Calculated properties

Calculations on the (001) surface of Y2InN in Cmcm (4.8 Å film) with HSEsol yield a density of states within about 0.2 eV of the Fermi level of 0.372 states/eV per atom.

With EV93, we obtain for the (11-20) face of vanadium molybdenum nitride (VMoN2) in P-6m2 (8.4 Å thick) a work function of 3.79 eV.

Calculations on the (110) face of Ni-Au compound NiAu in P4/nmm (8.0 Å thick) with HSE06 (remark: doubtful: it includes the strain energy of another functional's geometry) yield a surface energy of 1.00 J/m2.

Calculations on a neutral Sc vacancy in MgScNi in P4/mmm (24-atom cell) with PBEsol yield a density of states within about 0.4 eV of the Fermi level of 0.635 states/eV per atom.

With PBEsol, we obtain for a Co substitutional on Nb (Co_Nb) in WC-type niobium mononitride (substitution level 1/18) a substitution energy of 3.50 eV.

Calculations on an In substitutional on Sr (In_Sr) in cubic double perovskite strontium aluminum tantalate (25% In substitution) with AM05 (remark: doubtful) yield a net spin moment of the cell of 0.321 μB and a largest spin moment on one atom of 0.142 μB.

With N12-SX, we obtain for the (110) face of nickel tantalum oxide (NiTaO4) in I41md (7.0 Å thick) a net magnetic moment of 0.17 μB/atom.

Calculations on the Sr-Pd-Al compound Sr2PdAl in R3m with r²SCAN yield a lattice constant a of 4.384 Å, a lattice constant c of 24.92 Å, a density of 3.707 g/cm³, a mean distance to the nearest neighbour of 2.934 Å and a shortest distance between two atoms of 2.531 Å.

Calculations on a Sn substitutional on Sb (Sn_Sb) (site 1 of 3) in Ga7As4Sb3 in P1 (substitution level 1/6) with r²SCAN yield a lattice constant a of 4.089 Å, a lattice constant b of 5.930 Å, a lattice constant c of 14.99 Å, a mean distance from the doped site to its 4 nearest neighbours of 2.613 Å and a change in volume per atom of -0.074 %.

With r²SCAN+D3(BJ), we obtain for Mo2VReS8 in Cm a density of states within about 0.4 eV of the Fermi level of 0.385 states/eV per atom.

With r²SCAN, we obtain for the (11-20) surface of InAl3As4 in P3m1 (6.1 Å film) an ionization energy of 5.63 eV.

With HSE06, we obtain for TlYSeTe in P-6m2 a formation energy of -1.41 eV/atom.